First-principles data

RuSi (space group Pm-3m), Ti on Ru's site
functional: RPBE
remark: it's magnetic in only some functionals
on-site magnetic moment of the Ti point defect, component along the net moment of the supercell: 0.00 μB

TiSi (space group Pnma), interstitial Ti, having pushed one Si off its site
functional: PBEsol
remark: it's magnetic in only some functionals
on-site magnetic moment of the Ti point defect, component along the net moment of the supercell: 0.00 μB

Al$_{3}$Zr (space group I4/mmm, no. 139), Ti$_{Al}$ center, the 4c Al site, D023 structure
functional: PBEsol
remark: it's magnetic in only some functionals
on-site magnetic moment of the Ti point defect, component along the net moment of the supercell: 0.00 μB